Simulation summary

Calculations on p-type carriers in Sr2PtO3 (#71) with r2SCAN + SOC (remark: The undoped crystal's own electrons and holes change the coefficient by 10 μV/K or more up to 10¹⁹ per cm³ at 600 K and up to 10²⁰ at 900 K, and the second set's often at heavier doping and lower temperature too. Those values, of which some even have their sign reversed, hang on the gap, and on giving electrons and holes the same relaxation time. r2SCAN usually makes a gap too narrow. HSE06 gives these bands a gap of 1.98 eV) yield a thermoelectric power at 900 K and a carrier density of 1e+18 cm⁻³ of -242 μV K⁻¹, a thermoelectric power at 900 K and a carrier density of 1e+19 cm⁻³ of -137 μV K⁻¹, a thermoelectric power at 900 K and a carrier density of 1e+20 cm⁻³ of 328 μV K⁻¹ and a thermoelectric power at 900 K and a carrier density of 1e+21 cm⁻³ of 194 μV K⁻¹.